DFT results

According to MACE-MPA-0 (machine-learned potential), CdZnSeTe (P3m1) has a volume of 29.9 A^3/atom.

According to DFT (LDA), Ga4Al3As7 (Cm) (-2.4% biaxial strain in the (100) plane) has a volume of 21.6 A^3/atom.

According to MACE-MPA-0 (machine-learned potential), RuCuAl2 (P4mm) has a volume of 13.4 A^3/atom.

According to DFT-PBEsol, YHfZr3AlN2 (P3m1) has a volume of 17.4 A^3/atom.

At the Stillinger-Weber (force field) level, HgZnSeTe (R3m) (-1% uniaxial strain along [11-20]) shows a volume of 28.1 A^3/atom.

According to DFT-PBEsol, NiVAsO6 (Cc) has a volume of 12.5 A^3/atom.

According to Tersoff (force field), GeSi7 (P-43m) has a volume of 20.3 A^3/atom.

According to DFT (LDA), HfZrO4 (P-4m2) (-0.8% biaxial strain in the (001) plane) has a volume of 10.6 A^3/atom.